{"compound": "amorphous indium gallium oxide with an atomic In:Ga ratio of 1:5", "system": "Ga atom (bonded to 4 O at 1.82 to 1.87 Å) (the 3rd highest in coupling of 3 such), quenched sample no. 4, free of defects", "method": "HSE06 on r²SCAN geometries", "remark": "such values missed their lab check; a learned potential made the glass; the sign means little, as η is near 1", "quadrupole interaction constant C_Q of the ⁷¹Ga nucleus [MHz]": -12.8}
{"compound": "amorphous gallium zinc oxide with an atomic Ga:Zn ratio of 2:1", "system": "Ga atom (neighbours O at 1.94, 1.95, 1.99 and 2.06 Å; H at 1.61 Å; nearest metal Ga at 2.77 Å; 1.61 Å from the defect) at interstitial H (charge -1; as H on metal; nearest metals Ga at 1.6 Å, Zn at 2.1 Å, Ga at 2.3 Å, Ga at 2.9 Å and Ga at 3.1 Å)", "method": "HSE06 on r²SCAN geometries", "remark": "such values missed their lab check; a learned potential made the glass; usually not the lowest form at this charge; includes a lasting rearrangement of the glass", "quadrupole interaction constant C_Q of the ⁷¹Ga nucleus [MHz]": 36.9, "asymmetry parameter of the nuclear quadrupole interaction": 0.66}